Calculated properties

Calculations on the reaction Ru(EtCp)2* → Ru(cyclo[C(CHCH3)CHCHCHCH])(EtCp)* + H* on Ru(0001) precovered with 1.3 (EtCp) per nm² (1.59 nm² cell) with RPBE//rev-vdW-DF2 (remark: any barrier to entering the layer is left out) yield an ETS − E(gas-phase reactant) of 2.05 eV. Calculations on CH₃CH₂I(ads) → CH₂CH₂I(ads) + H(ads) on Mo(110) at a CH₂CHCH₂ precoverage of 2.7 nm⁻² (slab cell with a surface area of 1.12 nm²) with rev-vdW-DF2 (remark: this method missed its lab check on clean surfaces' barriers; the barrier may be too high, as the path starts above the reactants' lowest state; any barrier to entering the layer is left out; the saddle is mainly another motion than the bond's breaking; further bonds break past the saddle) yield an ETS − E(gas-phase reactant) of -0.73 eV. Calculations on the reaction Rh(C2H4)2(Cp)* → Rh(C2H4)(Cp)* + C2H4* on Rh(111) precovered with 5.1 H per nm² (1.57 nm² cell) with optB88-vdW//rev-vdW-DF2 (remark: the same calculation in rev-vdW-DF2 missed its lab check on clean surfaces' barriers; a lower path, on which other bonds change too, may exist; any barrier to entering the layer is left out; only an estimate, as no saddle converged) yield an ETS − E(gas-phase reactant) of -0.26 eV.